| crystal | space group | case | expt. | method | remark | calculated E_g [eV] |
|---|---|---|---|---|---|---|
| Ga2SiS | #122 | +2% uniaxial strain along [100], other dimensions held | - | DD-RSH-CAM | doubtful: the step to a band edge, which was taken from another method's bands, may not hold here | 2.07 |
| SrIn2I4 | #12 | -1.6% biaxial strain in the (010) plane | - | mTASK | - | 3.51 |
| Zn2Ga2O5 | #160 | -1.5% biaxial strain in the (10-10) plane | - | DD-r2SCANH+SOC | - | 4.11 |
| DySBr | #59 | - | - | rVV10 | - | 0.15 |
| CuAlS2 | #166 | - | CuAlS2 (chalcopyrite): band gap 3.5 eV (approximate) | HSE06 | - | 2.50 |
| Na2ThAs2 | #164 | on the lattice of Na2ThP2 | - | DD-r2SCANH | - | 2.09 |
| h-MgO | - | - | MgO (cubic, Fm-3m): band gap 7.5 eV | r2SCAN | - | 4.11 |
| ZrCl4 | #121 | - | - | HSE06+D3 | - | 5.82 |
| CsRbLi2S2 | P4mm | - | - | LDA | - | 2.41 |
| Hf2N2Se | #164 | - | - | HSE06 | - | 1.42 |
| ordered Ta0.5Nb0.5As2 | #8 | - | - | HISS+SOC | doubtful: so small a gap may close between the k-points | 0.02 |
| MgScHf | #129 | - | - | optB88-vdW | - | 0.00 |